the gas-phase ion-pair formation e⁻ + BCl2 → BCl⁺ + Cl⁻ + e⁻ by CCSD(T)//ωB97X-D3(BJ) (remark: not checked against measurements) → thermochemical onset at 0 K 9.76 eV